Calculated properties

Formula; Symmetry; Functional; Result
Sr3BiN; #221; strained cells' levels (r²SCAN, without spin-orbit coupling); hole deformation potential 2.6 eV
yttrium diselenide; #71; r²SCAN+rVV10; net spin moment 0.0 Bohr magnetons per atom